With DFT-PBEsol, we obtain for a neutral hafnium vacancy (V_Hf) (3-fold site) in hexagonal Hf3C2Sb (space group P6_3/mmc) (48-atom simulation cell, with respect to the elemental phases) a defect formation enthalpy ΔHf of 4.23 eV. Calculations on hexagonal Au3Cu3Ga(0001) (space group P6_3/m) (11.2 Å thick) with DFT-PBEsol yield a surface energy σ of 1.09 J m⁻². With MACE-MPA-0 (machine-learned potential), we obtain for a neutral Zr-on-Mn antisite in HfZrMnFe (space group F-43m) (32-atom cell, from the pure elements) a defect formation enthalpy ΔHf of 1.85 eV. With DFT-HSE06, we obtain for KRbSn2S2O (space group C2/m) a directional harmonic mean hole mass ⟨1/mh*⟩⁻¹ of 0.323 m_0. Calculations on monoclinic Mg2Y3Au3In (space group Cm) with r2SCAN+SOC yield a density of states within about 0.4 eV of the Fermi energy of 0.606 states/eV per atom. Calculations on trigonal BaSr2Al2SnO9 (space group P-3m1) with MS-B86bl yield a V/N of 12.4 Å^3/atom. With BLYP, we obtain for orthorhombic Sc2IrCoGa4(010) (space group Amm2) (4.1 Å thick) a density of states within about 0.2 eV of the Fermi energy of 0.911 states/eV per atom. With rVV10, we obtain for tetragonal PdPtGe (space group I-4m2) a density of states within about 0.2 eV of the Fermi energy of 0.284 states/eV per atom and a mean Fermi velocity ⟨vF⟩ of 9.534 10⁵ m/s.